1. bare (111) face of copper, reaction C4H10O3P* → C4H9* + HO3P* at a full inhibitor layer of butylphosphonic acid (bound by BuPO3H2 → PC4H10O3* + ½ H2; 5.4 per nm²), surface cell area 1.48 nm²: transition-state theory on r2SCAN+rVV10 (remark: this method missed its lab check on layers' densities and losses; a higher saddle may lie on the way; a surface atom is also pulled from its site; faster ways of decomposing weren't searched; other bonds change too; the product can fall back, so it assumes a further step that takes 1 s; the products may lie far above their lowest places; with estimated vibrations) log10 of the net rate per site in s⁻¹, ignoring competing reactions (150 °C) -31.9, log10 of the net rate per site in s⁻¹, ignoring competing reactions (250 °C) -25.8, log10 of the net rate per site in s⁻¹, ignoring competing reactions (350 °C) -21.7
2. hydroxylated (0001) face of hexagonal wurtzite ZnO with OH in bridging positions at 5.6 groups per nm², reaction RuCp2 → Ru(C5H5)* + C5H5* (RuCp2 = bis(cyclopentadienyl)ruthenium), 1.08 nm² periodic slab, gas held at 10 Pa: transition-state theory on optB88-vdW//r2SCAN+rVV10 (remark: r2SCAN+rVV10 missed its lab check on sticking probabilities; crowded by its periodic images; from a constrained structure, not a true saddle; the polar slab has an unscreened field; the product can fall back, so it assumes a further step that takes 1 s; with estimated vibrations) log10 of the net rate per site in s⁻¹, ignoring competing reactions (150 °C) -19.2, log10 of the net rate per site in s⁻¹, ignoring competing reactions (250 °C) -18.2, log10 of the net rate per site in s⁻¹, ignoring competing reactions (350 °C) -17.5, log10 of the net rate per site in s⁻¹, ignoring competing reactions (450 °C) -16.9
3. NH-terminated TiN(111) (a full NH monolayer on the sites of the next N layer), reaction Ru(dmbd)(CO)3 → Ru(dmbd)(CO)2* + CO (Ru(dmbd)(CO)3 = tricarbonyl(2,3-dimethylbutadiene)ruthenium), 0.93 nm² periodic slab, gas held at 10 Pa: transition-state theory on optB88-vdW//r2SCAN+rVV10 (remark: r2SCAN+rVV10 missed its lab check on sticking probabilities; a product has no bond to the surface, and might desorb; the saddle may be that of another motion) log10 of the net rate per site in s⁻¹, ignoring competing reactions (150 °C) -8.8, log10 of the net rate per site in s⁻¹, ignoring competing reactions (250 °C) -7.1, log10 of the net rate per site in s⁻¹, ignoring competing reactions (350 °C) -5.9, log10 of the net rate per site in s⁻¹, ignoring competing reactions (450 °C) -5.0
4. bare W(110), reaction [C4H9S]* + MoF6 → F* + [C4H9S]MoF5* at a full inhibitor layer of butanethiol (bound by BuSH → C4H9S* + ½ H2; 6.1 per nm²), 1.48 nm² cell, gas at 10 Pa: transition-state theory on rev-vdW-DF2//r2SCAN+rVV10 (remark: not checked against measurements; each molecule is taken to wait as the bound ion; from a constrained structure, not a true saddle; the adsorbed precursor is ionized, so this holds only at about one per cell; the product can fall back, so it assumes a further step that takes 1 s; the top may be a constrained point on the way into the layer; with estimated vibrations) log10 of the net rate per site in s⁻¹, ignoring competing reactions (250 °C) -14.0, log10 of the net rate per site in s⁻¹, ignoring competing reactions (400 °C) -13.1, log10 of the net rate per site in s⁻¹, ignoring competing reactions (550 °C) -13.0